{"formula": "CsRbY2O4", "sg": "P-6m2", "case": "on the lattice of CsRbLa2O4", "xc": "DFT-PBEsol", "static dielectric constant κ": 46}
{"formula": "CuKH₂", "sg": "C2/m", "case": "+2% [001] uniaxial strain", "xc": "DFT-r2SCAN", "static dielectric constant κ": 9}